Calculated properties

When La3SnO [Pm-3m, cubic] is calculated with DFT-HSE06, the average DOS within approximately ±0.4 eV of the Fermi level is 0.757 states/eV per atom. We ran DFT-PBEsol on CsMg4P2As [P4/mmm] (remark: doubtful) and found that its static k value is 13.8. We ran evGW0@PBEsol on Mg2ZnSSe2 [Imm2, orthorhombic] and found that its calculated bandgap energy is 3.73 eV. We ran DFT-PBEsol on Rh2O3(II)-type gallium(III) oxide and found that its ΔH_f is -1.88 eV per atom. As measured, Ga2O3 (C2/m) has a formation enthalpy of -1079 kJ/mol, or -2.237 eV/atom. We ran DFT-PBEsol on Li2TiO3 (lithium metatitanate) [Imm2, orthorhombic] (remark: without LO-TO splitting) and found that its top zone-centre optical mode is 623 1/cm. When ordered MgSe0.5Te0.5 [P3m1, trigonal] (biaxial ε_∥ = -1.5%, (0001) plane) is calculated with DFT-r2SCAN, the calculated bandgap energy is 2.35 eV. When BaPtZn [P63/mmc] is calculated with DFT-HSE06, the atomic volume is 26.4 A^3/atom. We ran DFT-r2SCAN on Sc2HfIr2 [P-3m1, trigonal] and found that its average DOS within approximately ±0.2 eV of the Fermi level is 0.552 states/eV per atom, its orientationally averaged unscreened plasma frequency is 4.438 eV, its basal-plane Drude plasma energy ħω_p is 4.315 eV, its Drude plasma frequency for light polarized along c is 4.675 eV, its direction-averaged resistivity scaling figure of merit (ρ_0λ) is 13.90 10⁻¹⁶ Ω m² and its product of resistivity and electron mean free path in the ab plane is 14.79 10⁻¹⁶ Ω m².